Computed values

ordered Mg0.5Cd0.5O in P-4m2, tetragonal was studied in r²SCAN0 (remark: doubtful: it includes the strain energy of another functional's geometry), where its E_mix (ref. CdO and MgO, both F-43m) equals 8.177 meV per atom.
A neutral P vacancy in Mg4PbP2As2 in P4/mmm (36-atom cell) was studied in PBE (remark: doubtful: the cells may differ in a second way, such as a distortion that only some of them made, so their differences needn't come from the stated change), where its DOS within ~0.4 eV of E_F equals 0.249 states/eV per atom.
An In dopant on a C site (In_C) in Ge5C in I-4m2, tetragonal (1 in every 5 substituted) was studied in r2SCAN, where its DOS within ~0.4 eV of E_F equals 0.123 states/eV per atom.
Within r2SCAN, a neutral W-site vacancy (V_W) (site 1 of 2) in TaW3Si8 in Pmmm, orthorhombic (24 atoms per supercell, pure elements as reference) (remark: doubtful: it includes the strain energy of another functional's geometry) is found to have a formation energy E_f of 4.29 eV.
Within PBEsol, MoP2 in Cmc21, orthorhombic is found to have a DOS within ~0.2 eV of E_F of 0.164 states/eV per atom.
Within PBEsol, Zr2N in P42/mnm is found to have a unit-cell edge length a of 5.368 Å, a c of 3.274 Å, a ρ_calc of 6.917 g/cm3, a nearest-neighbor distance averaged over all atoms of 2.249 Å and a shortest interatomic distance of 2.249 Å.
TiBr3 in R-3 was studied in optB88-vdW (remark: doubtful: it includes the strain energy of another functional's geometry), where its formation energy from the elements equals -1.62 eV atom⁻¹. As measured, it has a formation enthalpy of -131.5 kcal/mol (BiI3 type, 298 K).
Within HSE06, Sb substituting for Te in wurtzite MgTe in P63mc (1 in 18) is found to have a theoretical largest energy gap near the Fermi level of 2.165 eV, a theoretical electronic gap between occupied and empty levels of 0.610 eV, a M_tot per cell of 1 μ_B and a largest single-site spin moment (m_max) of 0.292 μ_B. Experiment gives undoped MgTe (β, wurtzite, P63mc) a band gap of 3.49 eV (direct).
The (11-20) surface of ordered Ge0.75Si0.25 in P3m1, trigonal (H-capped slab of thickness 10.0 Å) was studied in HSE06, where its electron affinity χ equals 3.19 eV.
Within PBEsol, the (1 0 0) surface of IrPtO4 in P-421m, tetragonal (9.1 Å thick layer) is found to have a DOS within ~0.2 eV of E_F of 0.589 states/eV per atom.
ordered Mg0.5Zn0.5SiO3 in R3, rhombohedral was studied in r2SCAN, where its formation energy from the elements equals -2.67 eV atom⁻¹.
A neutral O-site vacancy (V_O) (3-fold site) in a sheet of HAlO2 (32-atom simulation cell) was studied in PBEsol (remark: doubtful), where its E_vac − E_VBM equals 5.97 eV.
A neutral Ni-site vacancy (V_Ni) (site 1 of 6) in ordered PtNi3Ge0.5Si1.5 in Pm, monoclinic (24-atom simulation cell) was studied in PBEsol (remark: doubtful: the average over energy may be far from the value at the Fermi level itself, and can even change the other way), where its DOS within ~0.4 eV of E_F equals 0.384 states/eV per atom.
Within PBEsol, the (11-20) surface of Ga2AlP2As in P3m1, trigonal (7.8 Å thick layer) is found to have a nearest-neighbor distance averaged over all atoms of 2.350 Å, a separation of the film's two opposite outermost atomic planes of 6.575 Å and a shortest interatomic distance of 2.318 Å.
Within PBEsol, the (001) surface of CrB-type ScSi in Cmcm (7.3 Å film) is found to have a nearest-neighbor distance averaged over all atoms of 2.551 Å, a separation of the film's two opposite outermost atomic planes of 5.669 Å and a shortest interatomic distance of 2.354 Å.
Within PBEsol, a Sc dopant on a Ti site (Sc_Ti) (site 1 of 3) in TiSiC2 in P3m1, trigonal (1 in every 9 substituted) is found to have a substitution energy E_sub of 1.14 eV.